{"compound": "Ag2CuGeSe4", "space_group": "I-4", "method": "DFT (r2SCAN)", "EFG asymmetry parameter η at the Se site": 0.08}
{"compound": "triclinic C18H18GeSn", "space_group": "#2", "method": "hybrid DFT (HSE06)", "calculated direct gap E_g^dir [eV]": 4.99, "calculated electronic band gap E_g with SOC included [eV]": 4.94, "calculated lowest direct energy gap with spin–orbit effects [eV]": 4.99}
{"compound": "monoclinic C5H5BrCuIN2", "space_group": "#14", "method": "r2SCAN+rVV10 shifted to the HSE06 gap", "refractive index in the long-wavelength limit": 1.98, "electronic contribution to the dielectric constant": 3.92, "real part of the complex refractive index at 589 nm": 2.06, "long-wavelength birefringence": 0.168, "birefringence at a wavelength of 589 nm": 0.195, "ν_d": 16}
{"compound": "monoclinic Sc4RhPd5 intermetallic", "space_group": "#12", "method": "DFT (r2SCAN)", "formation energy [eV atom⁻¹]": -0.90}
{"compound": "trigonal strontium aluminum tin oxide (Sr3Al2SnO9)", "space_group": "#164", "method": "DFT (r2SCAN)", "stiffness coefficient c11 [GPa]": 271, "stiffness coefficient c12 [GPa]": 107, "stiffness coefficient c13 [GPa]": 112, "stiffness coefficient c33 [GPa]": 271, "stiffness coefficient c44 [GPa]": 81.6, "stiffness coefficient c14 [GPa]": -6.4}
{"compound": "orthorhombic niobium vanadium antimonide (Nb2VSb)", "space_group": "#40", "method": "DFT (r2SCAN)", "volume [Å^3/atom]": 17.3}
{"compound": "monoclinic C5H4NBr3", "space_group": "#12", "method": "r2SCAN+rVV10", "electron effective mass m* [m_0]": 9.50}
{"compound": "orthorhombic CuCdAsO5H", "space_group": "#62", "method": "DFT (r2SCAN)", "energy separation to the next valence band of the same spin [eV]": 0.03}